Calculated properties

crystal & symmetry & method & average P-site bond length (6 nearest neighbors) [Å] \\
\hline
Sr$_4$PBr$_5$ & No. 12 & r²SCAN & 3.034 \\